* strontium titanium palladium arsenide (Sr2TiPd3As4) (P-4m2, tetragonal), neutral Pd-on-Ti antisite, 40-atom cell, from the pure elements: r2SCAN+rVV10 ΔEf 0.66 eV
* PbHgZnS3 (C2): PET-OMAD-S+D3(BJ) (machine-learned potential) ΘD (elastic) 205.6 K